Within r2SCAN meta-GGA, Mg5In2 [Ibam] is found to have a reflectivity (450 nm) of 81 %, a reflectivity (550 nm) of 78 %, a reflectivity (633 nm) of 79 % and a reflectivity (650 nm) of 79 %.
Within HSE06 hybrid DFT, Ca(O2)Br [C2/m, No. 12] is found to have a computed bandgap energy of 1.91 eV.
Within HSE06 hybrid DFT, KLi2SbCl6 [R-3, No. 148] is found to have a computed bandgap energy of 4.17 eV.
Within r2SCAN meta-GGA, Nd5Tc2O12 [C2/m, No. 12] is found to have an electron density-of-states effective mass of 7.7 m0, an effective conduction band density of states (300 K) of 5.4e+20 cm⁻³, a CB1–CB2 separation within the CBM spin channel of 1.00 eV, a m_h* of 9.4 m0, a density-of-states mass m_d* for holes of 7.9 m0 and an effective density of states in the valence band at 300 K of 5.6e+20 cm⁻³.
C10H5IO3 [P-1, No. 2] was studied in r²SCAN+rVV10, where its average QTAIM charge of C equals 0.28 e, its average QTAIM charge of H equals 0.12 e, its average QTAIM charge of O equals -1.19 e and its average QTAIM charge of I equals 0.20 e.
Within r2SCAN meta-GGA, Y4RuCu2Zn [R-3m, No. 166] is found to have a zz component of the Ru electric-field-gradient tensor in its principal axis system of 2.15 ×10²¹ V/m², a η of the EFG at Ru of 0.00, a Ru quadrupolar coupling magnitude of 23.9 MHz, a frequency of the uppermost Ru NQR line of 7.17 MHz, a zz component of the Cu electric-field-gradient tensor in its principal axis system of -0.24 ×10²¹ V/m² and a η of the EFG at Cu of 0.00.
C12H12Br4N2O4 [C2/c, No. 15] was studied in r²SCAN+rVV10, where its average QTAIM charge of C equals 0.55 e, its average QTAIM charge of H equals 0.07 e, its average QTAIM charge of O equals -1.20 e, its average QTAIM charge of N equals -1.26 e and its average QTAIM charge of Br equals -0.03 e.
Within r2SCAN meta-GGA, Cu2TiIn [P63/mmc, No. 194] is found to have a 3d-projected electron count per Cu site in the occupied bands of 9.7, a centroid of the occupied Cu 3d PDOS (E_F = 0) of -3.59 eV, a 3d-projected electron count per Ti site in the occupied bands of 2.9, a centroid of the occupied Ti 3d PDOS (E_F = 0) of -1.74 eV, a 5s-projected electron count per In site in the occupied bands of 1.2 and a centroid of the occupied In 5s PDOS (E_F = 0) of -6.51 eV.